rhodium (100) surface, bare before adsorption, with 7.0 × 10¹⁴ I atoms/cm² adsorbed, periodic surface cell, 1.15 nm² in area
functional: r2SCAN+rVV10
remark: from a provisional projection; its electronic state is in doubt; r2SCAN+rVV10's magnetism here may be an artefact
average ICOHP of the I-Rh bonds for added I coordinated to 4 Rh: -1.51 eV
average I–Rh ICOBI of added I atoms coordinated to 4 Rh: 0.23